Simulation summary

PET-OMAD-S+D3(BJ) (machine-learned potential) predicts that Sn2In3Sr3GeH3 in No. 146 has a polycrystalline shear modulus in the Voigt-Reuss-Hill approximation of 26.91 GPa, a Hill-averaged Young's modulus of 67.00 GPa, a highest phonon frequency at q = 0 for the cell used in the calculation of 1115 cm-1, a mixing energy relative to SrInGeH and SrInSnH in the P3m1 structure of 1.580 meV/atom, a VRH Poisson's ratio of 0.245 and a longitudinal acoustic velocity (polycrystalline average) of 3.678 km/s.
MACE-MPA-0 (machine-learned potential) gives Hf2VCN2 in P3m1 a polycrystalline shear modulus in the Voigt-Reuss-Hill approximation of 139.8 GPa, a Hill-averaged Young's modulus of 355.6 GPa, an elastic stiffness constant C11 of 445.8 GPa, an elastic stiffness constant C12 of 160.4 GPa, an elastic stiffness constant C13 of 172.2 GPa and an elastic stiffness constant C33 of 442.6 GPa.
PET-OMat-S (machine-learned potential) gives In2Ca2SrAs4 in No. 12 a polycrystalline shear modulus in the Voigt-Reuss-Hill approximation of 20.75 GPa, a Hill-averaged Young's modulus of 51.84 GPa, a highest phonon frequency at q = 0 for the cell used in the calculation of 210.1 cm-1, a mixing energy relative to Sr3In2As4 and Ca3In2As4 in the C2/m structure of 5.982 meV/atom, a VRH Poisson's ratio of 0.249 and a longitudinal acoustic velocity (polycrystalline average) of 3.797 km/s.
DFT-PBEsol gives K2FrF3 in No. 164 a polycrystalline shear modulus in the Voigt-Reuss-Hill approximation of 14.98 GPa, a Hill-averaged Young's modulus of 38.33 GPa, an elastic stiffness constant C11 of 48.43 GPa and an elastic stiffness constant C12 of 18.41 GPa.